crystal; space group; method; remark; calculated energy band gap [eV]
MgIrGe; P4/nmm; r2SCAN; -; 0.0
Mn3Rh4Sb; I4/mmm; r2SCAN; -; 0.0
MnNbI4; P-3m1; r2SCAN+U+rVV10; -; 1.1
TiGeTe2Se; Pnma; r2SCAN+D4; -; 0.2
orthorhombic perovskite lanthanum yttrium oxide; -; DD-r2SCANH with spin-orbit coupling; -; 7.3
YCo3Ni2; P6/mmm; r2SCAN; -; 0.0
BaLaDyMgS5; Cmc21; PBE; 4f levels left out; 1.4
PaO2I; P-3m1; HSE06; -; 1.2